Calculated properties

## trigonal Sc1 Te6 Zn4 (space group P3̄m1)
r²SCAN results
crystal density: 5.55 g/cm³
E_compound − E_competing phases: 67 meV per atom
crystal binding energy relative to isolated atoms: 2.81 eV per atom
density of states at the Fermi level: 0.24 per eV per atom

## La5ThW2O13Cl5 (space group P-1)
r2SCAN+rVV10 results
crystal density: 6.88 g/cm³
crystal binding energy relative to isolated atoms: 6.68 eV per atom

## orthorhombic Be1 Pd1 (space group Pnma)
r²SCAN results
crystal density: 8.59 g/cm³
E_compound − E_competing phases: -43 meV per atom
crystal binding energy relative to isolated atoms: 4.53 eV per atom
density of states at the Fermi level: 0.11 per eV per atom
experiment: Be1 Pd1 (Pm-3m): density 8.54 g/cm³ (X-ray density)

## monoclinic Al2 Ir3 Li2 Os3 Sn3 Ta5 (space group C2)
r²SCAN results
crystal density: 13.73 g/cm³
E_compound − E_competing phases: 113 meV per atom
crystal binding energy relative to isolated atoms: 6.37 eV per atom

## tetragonal Bi1 Br4 Fe1 (space group P4/nnc)
r²SCAN results
crystal density: 4.74 g/cm³
E_compound − E_competing phases: 43 meV per atom
crystal binding energy relative to isolated atoms: 2.74 eV per atom

## tetragonal ordered Mg₀.₇₅Cd₀.₂₅S (space group I4/mmm)
r2SCAN+rVV10 results
crystal density: 3.58 g/cm³
E_compound − E_competing phases: 31 meV per atom
crystal binding energy relative to isolated atoms: 3.82 eV per atom

## cubic Cu1 Ru1 Y2 (space group Fm3̄m)
r²SCAN results
crystal density: 7.09 g/cm³
E_compound − E_competing phases: 10 meV per atom
crystal binding energy relative to isolated atoms: 4.91 eV per atom
density of states at the Fermi level: 0.54 per eV per atom

## trigonal Ag1 B12 Bi1 Hf7 (space group P3m1)
r²SCAN results
crystal density: 11.41 g/cm³
E_compound − E_competing phases: 40 meV per atom
crystal binding energy relative to isolated atoms: 6.80 eV per atom
density of states at the Fermi level: 0.13 per eV per atom

## monoclinic Au2 Ca2 Cu1 (space group C2/c)
r²SCAN results
crystal density: 8.06 g/cm³
E_compound − E_competing phases: 96 meV per atom
crystal binding energy relative to isolated atoms: 3.56 eV per atom
density of states at the Fermi level: 0.36 per eV per atom

## orthorhombic O2 Rb2 (space group Immm)
r²SCAN results
crystal density: 3.80 g/cm³
E_compound − E_competing phases: -94 meV per atom
crystal binding energy relative to isolated atoms: 2.91 eV per atom
experiment: density 3.8 g/cm³

## triclinic O49 W16 (space group P1)
r²SCAN results
crystal density: 7.21 g/cm³
E_compound − E_competing phases: 27 meV per atom
crystal binding energy relative to isolated atoms: 6.35 eV per atom

## orthorhombic Co2 Cu1 Hf1 In1 Sn2 Ta2 (space group Imm2)
r²SCAN results
crystal density: 11.02 g/cm³
crystal binding energy relative to isolated atoms: 5.14 eV per atom

## monoclinic Ba3 Fe1 O12 W2 (space group C2/c)
r2SCAN+U results
crystal density: 5.76 g/cm³
E_compound − E_competing phases: 62 meV per atom

## PaPt5Al (space group P4/mmm)
r²SCAN results
crystal density: 17.03 g/cm³
E_compound − E_competing phases: 4 meV per atom
crystal binding energy relative to isolated atoms: 6.49 eV per atom
density of states at the Fermi level: 0.35 per eV per atom

## tetragonal Ge1 Hf3 O12 Si2 (space group I4₁/a)
r²SCAN results
crystal density: 7.96 g/cm³
crystal binding energy relative to isolated atoms: 6.88 eV per atom

## orthorhombic Ba1 Ge1 N3 Sc4 (space group Cmcm)
r²SCAN results
crystal density: 4.60 g/cm³
E_compound − E_competing phases: 63 meV per atom
crystal binding energy relative to isolated atoms: 5.68 eV per atom
density of states at the Fermi level: 0.17 per eV per atom